With PBE, we obtain for BaGe (No. 63) (on the lattice of BaPb) a DOS within ~0.2 eV of EF of 0.331 states/eV per atom and a mean carrier speed at the Fermi energy of 4.350 10⁵ m/s. Calculations on Cs2AgBiSb2 (P-4m2) with PBE yield a DOS within ~0.2 eV of EF of 0.192 states/eV per atom. With LAK, we obtain for GeSi5C2 (No. 160) a DOS within ~0.2 eV of EF of 0.213 states/eV per atom. Calculations on SnCdO2 (No. 123) (on the lattice of CdZnO2) with PBEsol yield a DOS within ~0.2 eV of EF of 0.156 states/eV per atom and a mean carrier speed at the Fermi energy of 5.773 10⁵ m/s.